Simulation summary

Al₂CO [Ima2], substitutional arsenic impurity at the oxygen site (As(O)) (site 2 of 2), 1 in 8; vdW-DF2; calculated E_gap (HOMO-LUMO) 0.000 eV
MnSiO₄ [Cmmm], neutral manganese monovacancy (V(Mn)), 36-atom cell; LDA; calculated E_gap (HOMO-LUMO) 0.000 eV